Simulation summary

With r2SCAN meta-GGA, we obtain for the iron rhodium zinc silicide FeRh4Zn2Si (P4/mmm) a R(450 nm) of 56 %, a R(550 nm) of 54 %, a R(633 nm) of 53 % and a R(650 nm) of 53 %.

With r2SCAN+rVV10 shifted to the HSE06 gap, we obtain for C5H4BrNO3 (Pna21) a lowest photon energy with direct absorption coefficient α_dir ≥ 1 μm⁻¹ of 3.30 eV, a calculated absorption edge offset above E_g of 0.01 eV, a lowest photon energy with direct absorption coefficient α_dir ≥ 10 μm⁻¹ of 3.33 eV, a direct contribution to the absorption coefficient at 589 nm of 0.00 per μm and a limiting efficiency of a 0.5-micrometre-thick solar cell based on the direct absorption spectrum of 2.2 %.

With r2SCAN meta-GGA, we obtain for the hafnium titanium arsenide HfTi2As2 (P4/mbm) an energy width ΔE of the hyperbolic window of 0.00 eV and an average interband ε₂ between 800 and 2500 nm of 39.

With r2SCAN+rVV10, we obtain for the rubidium potassium indium bromide Rb3KIn2Br6 (C2/m) an electron DOS mass m_de of 0.61 m_e, an effective density of states at the conduction band edge at 300 K of 1.2e+19 cm^-3, an energy offset of the second conduction band from the first of 0.35 eV, a hole effective mass of 7.2 m_e, a m_h* (DOS) of 14 m_e and a hole effective density of states (Nv) at 300 K of 1.3e+21 cm^-3.

Calculations on the potassium gadolinium niobium oxide KGd2NbO6 (C2/m) with r2SCAN meta-GGA yield a conduction-band effective mass of 5.10 m_e.

With r2SCAN meta-GGA, we obtain for GaAm2SbO7 (Imma) a hole effective density of states (Nv) at 300 K of 2.1e+20 cm^-3, a VB1–VB2 splitting in the spin channel of the VBM of 0.06 eV and an energy offset to the valence-band maximum of the other spin channel of 2.17 eV.

Calculations on the lanthanum palladium tin phosphide La2Pd4SnP3 (P-4m2) with r2SCAN meta-GGA yield a real relative permittivity (n² − k²) at 633 nm of 3.8 and a dielectric loss factor ε″ at 633 nm wavelength of 15.

With r2SCAN meta-GGA, we obtain for the palladium phosphide PdP4 (P21/c) a λ_dip (reflectance) of 610 nm and a dip reflectance of 33 %.

Calculations on Rb2CaGeI6 (Fm-3m) with r2SCAN+rVV10 yield an electron DOS mass m_de of 0.90 m_e, an effective density of states at the conduction band edge at 300 K of 2.1e+19 cm^-3, an energy offset of the second conduction band from the first of 0.57 eV, a hole effective mass of 2.1 m_e, a m_h* (DOS) of 12 m_e and a hole effective density of states (Nv) at 300 K of 1e+21 cm^-3.

With r2SCAN meta-GGA, we obtain for the lanthanum nickel phosphide LaNi5P2 (Immm) a ρλ along the worst axis of 20.4 ×10⁻¹⁶ Ω m².

With r2SCAN+rVV10, we obtain for CH5NTeZn (Pbca) a mean Bader atomic volume of nitrogen of 13.2 Å3, a mean Bader atomic volume of hydrogen of 5.6 Å3, a mean Bader atomic volume of zinc of 15.7 Å3, a mean Bader atomic volume of carbon of 9.1 Å3 and a mean Bader atomic volume of tellurium of 43.3 Å3.

Calculations on the potassium neptunium tungsten oxide K2NpW3O12 (R-3m) with r2SCAN meta-GGA yield a formation energy per atom of -2.5 eV per atom.

Calculations on Mg2IrAg (P4/mmm) with r2SCAN meta-GGA yield a DOS at the Fermi level of 0.28 per eV per atom.

With r2SCAN meta-GGA, we obtain for the barium scandium plutonium oxide Ba2ScPuO6 (Fm-3m) a net magnetization of 0.3 Bohr magnetons per atom.

With r2SCAN meta-GGA, we obtain for the Mg-Hf-Ir compound MgHf2Ir3 (P4/mmm) a DOS at the Fermi level of 0.36 per eV per atom.

With r2SCAN meta-GGA, we obtain for the thallium protactinium tungsten oxide Tl2PaW3O12 (R-3m) a net magnetization of 0.0 Bohr magnetons per atom.